According to HSE06@PBE, tetragonal calcium lanthanum sulphide (CaLa₂S₄) (I-42d) has a computed smallest direct gap of 3.222 eV. Experiment gives CaLa2S4 (Th3P4 type, I-43d) a band gap of 2.7 eV (powder). According to HSE06@PBE, trigonal GaIn₃Se₄ (P3m1) ((0001) biaxial strain, ε = +1%) has a computed smallest direct gap of 0.715 eV.